Calculated properties

According to PBEsol, the band of the Si-O stretch of OH bonded to Hf and Si (mixed with the torsion of OH bonded to Si; 2 modes per cell) at the reacting site before the step Hf-O-H* + Zr(NMe2)4 → Hf-O-Zr(NMe2)3* + HNMe2 (earlier: HfCl4 binds at O-H and loses Cl as HCl, then H2O replaces the grafted group's Cl with OH, releasing HCl (three times)) on low-cristobalite SiO₂(101) (single-silanol coverage: 4.9 nm⁻²) (1.6 nm² cell) has a bond length averaged over the stretching bonds of 1.679 Å. At the PBEsol level, the band of the Si-H stretch of SiH bonded to three Si (4 modes per cell) at the reacting site after the step Si-H* + MoOCl4 → Si-MoOCl3* + HCl on Si(100)-(2×1), with one H on each dimer atom (1.2 nm² cell) (remark: the product may have lower forms) shows a bond length averaged over the stretching bonds of 1.504 Å. At the rev-vdW-DF2 level, the band of the C-O stretch of CO bonded to W (the higher in wavenumber of 2 such; one mode per cell) at the reacting site before the step W(CO)5* → W(CO)4* + CO* (earlier: W(CO)6 dissociates at its bond to CO) on bare Ru(0001) (1.0 nm² cell) shows a bond length averaged over the stretching bonds of 1.152 Å. According to PBEsol, the band of the Ga-O stretch of OH bonded to Ga (one mode per cell) at the reacting site before the step O-H* + O-SiH3* → (O)2SiH2* + H2 (earlier: SiH3(NiPr2) binds at O-H and loses NiPr2 as HNiPr2) on a-InGaZnO₄ with 6.9 surface OH sites per nm² (1.2 nm² cell) (remark: one small patch, and a learned potential made the glass) has a bond length averaged over the stretching bonds of 1.827 Å. According to PBEsol, the band of the antisymmetric Mo-O stretch of O bonded to three Mo (the lower in wavenumber of 2 such; one mode per cell) at the reacting site after the step OMe* → O* + CH3* (earlier: OMe is adsorbed alone) on Mo(110) with no preadsorbed species (1.1 nm² cell) (remark: the product may have lower forms) has a bond length averaged over the stretching bonds of 2.062 Å. According to r2SCAN+rVV10, the band of the O-H stretch of OH bonded to Ga (the lower in wavenumber of 2 such; one mode per cell) at the reacting site after the step O-H* + SiMe3(NMe2) → O-SiMe3* + HNMe2 on GaAs(110) with OH and H coadsorbed one per site on all first-layer Ga and As atoms respectively (1.4 nm² cell) (remark: the product may have lower forms) has a bond length averaged over the stretching bonds of 0.967 Å and a bond-parallel Cartesian force constant k_∥ between the two bonded atoms of 48.3 eV/Å². At the r2SCAN+rVV10 level, the band of the C-H stretch of CH3 bonded to N (the highest in wavenumber of 3 such; one mode per cell) at the reacting site after the step SiMe3(NMe2) → SiMe3* + NMe2* on bare hexagonal-structure La₂O₃(0001) slab (1.2 nm² cell) (remark: the product may have lower forms) shows a bond length averaged over the stretching bonds of 1.100 Å and a bond-parallel Cartesian force constant k_∥ between the two bonded atoms of 27.9 eV/Å². According to r2SCAN+rVV10, the band of the C-H stretch of CH2 bonded to C and N (the higher in wavenumber of 2 such; 2 modes per cell) at the reacting site after the step Si-H* + Hf(NEtMe)4 → Si-Hf(NEtMe)3* + HNEtMe on Si0.5Ge0.5(100)-(2×1), with one H on each dimer atom (1.2 nm² cell) (remark: one random arrangement of the alloy; the product may have lower forms) has a bond length averaged over the stretching bonds of 1.096 Å and a bond-parallel Cartesian force constant k_∥ between the two bonded atoms of 28.8 eV/Å². According to rev-vdW-DF2, the band of the Hf-N stretch of NH2 bonded to Hf (mixed with the rock of NH2 bonded to Hf and Si; one mode per cell) at the reacting site after the step N-HfCl3* + NH3 → N-HfCl2(NH2)* + HCl (earlier: HfCl4 binds at N-H and loses Cl as HCl) on β-Si3N4(0001) with 6.0 NH2 and 6.0 NH per nm² (1.5 nm² cell) (remark: the product may have lower forms) has a bond length averaged over the stretching bonds of 2.119 Å. According to r2SCAN+rVV10, the band of the Si-O stretch of O bonded to two Al and Si (mixed with the bend of OH bonded to two Al; skeletal bend at Si bonded to three C and O; one mode per cell) at the reacting site before the step O-SiMe3* + Al2Me6 → O-Al2Me5* + SiMe4 (earlier: SiMe3(NMe2) binds at O-H and loses NMe2 as HNMe2) on hydroxylated alpha-Al₂O₃ (0001) carrying 15.3 × 10¹⁴ bridging OH/cm² (1.4 nm² cell) has a bond length averaged over the stretching bonds of 1.650 Å, a bond-parallel Cartesian force constant k_∥ between the two bonded atoms of 22.7 eV/Å² and a band composition (share of the assigned motion) of 33 %. According to r2SCAN+rVV10, the band of the symmetric C-H stretch of CH3 bonded to Ir (one mode per cell) at the reacting site after the step GaMe3 → GaMe2* + Me* on Ir(111) with no preadsorbed species (1.0 nm² cell) (remark: the product may have lower forms) has a bond length averaged over the stretching bonds of 1.093 Å and a bond-parallel Cartesian force constant k_∥ between the two bonded atoms of 30.1 eV/Å². According to PBEsol, the band of the symmetric Cu-Cl stretch of Cl bonded to two Cu (one mode per cell) at the reacting site after the step MoO2Cl2 → MoO2Cl* + Cl* on Cu(110) with no preadsorbed species (1.1 nm² cell) (remark: the product may have lower forms) has a bond length averaged over the stretching bonds of 2.219 Å. According to PBEsol, the band of the Mo-O stretch of O bonded to Mo and two W (mixed with the symmetric W-O stretch of O bonded to Mo and two W; one mode per cell) at the reacting site before the step MoO2Cl* → MoO2* + Cl* (earlier: MoO2Cl2 dissociates at its bond to Cl) on bare W(110) (1.1 nm² cell) (remark: other bonds also changed, which the equation doesn't show) has a bond length averaged over the stretching bonds of 1.950 Å. According to rev-vdW-DF2, the band of the symmetric Al-C stretch of CH2 bonded to Al and C (mixed with the Hf-O stretch of OH bonded to Al and Hf; one mode per cell) at the reacting site after the step O-H* + AlEt3 → O-AlEt2* + C2H6 on hydroxylated m-HfO₂(1̄11) surface (OH coverage: 2.3 nm⁻² terminal, 2.3 nm⁻² bridging) (1.3 nm² cell) (remark: the product may have lower forms) has a bond length averaged over the stretching bonds of 2.007 Å. According to r2SCAN+rVV10, the band of the antisymmetric C-H stretch of CH3 bonded to N (the higher in wavenumber of 2 such; 11 modes per cell) at the reacting site after the step Hf(NMe2)4 → Hf(NMe2)3* + NMe2* on unpassivated Ge(100) reconstructed into asymmetric dimers with p(2×2) periodicity (1.3 nm² cell) (remark: the product may have lower forms) has a bond length averaged over the stretching bonds of 1.095 Å and a bond-parallel Cartesian force constant k_∥ between the two bonded atoms of 29.1 eV/Å². At the PBEsol level, the band of the symmetric C-H stretch of CH3 bonded to Si (3 modes per cell) at the reacting site after the step O-H* + SiMe3(NMe2) → O-SiMe3* + HNMe2 on hydroxylated bixbyite Y2O3(111), with 3.1 bridging OH per nm² (1.9 nm² cell) (remark: the product may have lower forms) shows a bond length averaged over the stretching bonds of 1.107 Å. At the PBEsol level, the band of the antisymmetric Al-N stretch of NH bonded to three Al (2 modes per cell) at the reacting site before the step O-H* + MoO2Cl2 → O-MoO2Cl* + HCl on AlN(101̄0) with OH and H coadsorbed one per site on all first-layer Al and N atoms respectively (0.9 nm² cell) shows a bond length averaged over the stretching bonds of 1.891 Å.